low-density amorphous InGaZnO₄ (5.53 g/cm³), Zn atom (bonded to 5 O; 3.97 Å from the defect) at interstitial H (charge -1; as H on metal; nearest metals In at 1.9 Å, In at 2.3 Å, Ga at 3.2 Å, In at 3.2 Å and In at 3.3 Å) / r²SCAN (remark: such values missed their lab check; a learned potential made the glass; usually not the lowest form at this charge) / C_Q(⁶⁷Zn): 17.1 MHz / EFG tensor asymmetry: 0.48